Simulation summary

triclinic MgIn₂(BO₃)₂ (space group #2) was studied in r2SCAN, where its C45 equals -7.1 GPa, its C46 equals -11.0 GPa and its C56 equals 6.3 GPa.